r2SCAN meta-GGA predicts that SrSc₂Si₃O₁₀ [P2₁/m] has a frequency of the most intense Raman mode of 362 cm-1, an integrated intensity of the strongest Raman line as a percentage of the total of 8, a Raman scattering efficiency of the most intense mode of 15 ×10⁻⁹ per cm per sr, a Raman efficiency (total) of 180 ×10⁻⁹ per cm per sr and a mean ε∞ of 3.18.

r2SCAN meta-GGA gives columbite-type ZnV₂O₆ a frequency of the most intense Raman mode of 595 cm-1, an integrated intensity of the strongest Raman line as a percentage of the total of 31, a Raman scattering efficiency of the most intense mode of 3900 ×10⁻⁹ per cm per sr, a Raman efficiency (total) of 13000 ×10⁻⁹ per cm per sr and a mean ε∞ of 6.56.

r2SCAN meta-GGA predicts that pyrochlore Lu₂Ti₂O₇ [Fd3̄m] has a frequency of the most intense Raman mode of 305 cm-1, an integrated intensity of the strongest Raman line as a percentage of the total of 59, a Raman scattering efficiency of the most intense mode of 690 ×10⁻⁹ per cm per sr, a Raman efficiency (total) of 1200 ×10⁻⁹ per cm per sr and a mean ε∞ of 5.47.

r2SCAN meta-GGA gives ZnTi(SO₄)₃ [R3c] a frequency of the most intense Raman mode of 1235 cm-1, an integrated intensity of the strongest Raman line as a percentage of the total of 19, a Raman scattering efficiency of the most intense mode of 230 ×10⁻⁹ per cm per sr, a Raman efficiency (total) of 1200 ×10⁻⁹ per cm per sr and a mean ε∞ of 3.16.

r2SCAN meta-GGA gives Sr2TiSnO6 [C2/m] a frequency of the most intense Raman mode of 515 cm-1, an integrated intensity of the strongest Raman line as a percentage of the total of 20, a Raman scattering efficiency of the most intense mode of 79 ×10⁻⁹ per cm per sr, a Raman efficiency (total) of 390 ×10⁻⁹ per cm per sr and a mean ε∞ of 4.54.

r2SCAN meta-GGA predicts that SrMgZnF₆ [P3̄1c] has a frequency of the most intense Raman mode of 452 cm-1, an integrated intensity of the strongest Raman line as a percentage of the total of 46, a Raman scattering efficiency of the most intense mode of 6.9 ×10⁻⁹ per cm per sr, a Raman efficiency (total) of 15 ×10⁻⁹ per cm per sr and a mean ε∞ of 2.07.

r2SCAN+rVV10 and r2SCAN predicts that AlSbSe3 [Cmc21] has a frequency of the most intense Raman mode of 194 cm-1, an integrated intensity of the strongest Raman line as a percentage of the total of 34, a Raman scattering efficiency of the most intense mode of 5000 ×10⁻⁹ per cm per sr, a Raman efficiency (total) of 15000 ×10⁻⁹ per cm per sr and a mean ε∞ of 8.30.

r2SCAN meta-GGA gives Heusler ScPd2In [Fm-3m] a frequency of the most intense Raman mode of 93 cm-1.

r2SCAN meta-GGA gives La3BiO4Se3 [Amm2] a frequency of the most intense Raman mode of 204 cm-1, an integrated intensity of the strongest Raman line as a percentage of the total of 70, a Raman scattering efficiency of the most intense mode of 140000 ×10⁻⁹ per cm per sr, a Raman efficiency (total) of 200000 ×10⁻⁹ per cm per sr and a mean ε∞ of 7.77.

r2SCAN meta-GGA gives RhTaO₄ [I4₁md] a frequency of the most intense Raman mode of 808 cm-1, an integrated intensity of the strongest Raman line as a percentage of the total of 34, a Raman scattering efficiency of the most intense mode of 1900 ×10⁻⁹ per cm per sr, a Raman efficiency (total) of 5700 ×10⁻⁹ per cm per sr and a mean ε∞ of 7.58.

r2SCAN meta-GGA predicts that ZnO [P3m1] has a frequency of the most intense Raman mode of 81 cm-1, an integrated intensity of the strongest Raman line as a percentage of the total of 44, a Raman scattering efficiency of the most intense mode of 25 ×10⁻⁹ per cm per sr, a Raman efficiency (total) of 58 ×10⁻⁹ per cm per sr and a mean ε∞ of 4.42. Experimentally, ZnO (P63mc) has an electronic permittivity of 3.7 (optical frequencies).

r2SCAN meta-GGA predicts that ZnPtF₆ [R3̄] has a frequency of the most intense Raman mode of 618 cm-1, an integrated intensity of the strongest Raman line as a percentage of the total of 50, a Raman scattering efficiency of the most intense mode of 630 ×10⁻⁹ per cm per sr, a Raman efficiency (total) of 1200 ×10⁻⁹ per cm per sr and a mean ε∞ of 3.02.